Calculations on interstitial O in amorphous InGaZnO4 of low density (5.24 g/cm³) (at a site where it rests at charge 0 as a peroxide ion, with O bonded to Ga at 1.89 Å, Zn at 2.11 Å, and O bonded to Ga at 1.93 Å, Zn at 2.18 Å) with r²SCAN (remark: a learned potential made the glass; not checked against measurements, and a related check on crystals missed; a single hole may be bound too weakly; one site in one model; a lower form of another sort isn't counted) yield a (0/−1) thermodynamic transition level below the conduction band edge of 0.43 eV and a (0/−1) thermodynamic transition level above the valence band edge of 0.92 eV.
With HSE06-D3(BJ)//r²SCAN+rVV10, we obtain for the etch step (*O)3SiCl + HF(g) + H2O(g) → (*O)3SiF + HCl(g) + H2O(g) (HF replacing Cl, with H2O as the proton's relay) on α-cristobalite SiO2(101) at a single-silanol coverage of 4.9 groups/nm² (cell area 1.63 nm²) (remark: r2SCAN+rVV10 missed its lab check on barriers) an energy barrier from the adsorbed reactants to the transition state of 1.16 eV, a barrier height relative to the separated reactants of -0.07 eV and an overall reaction barrier, taken as the greatest climb from any state to a later one on the energy profile including desorption of 1.16 eV.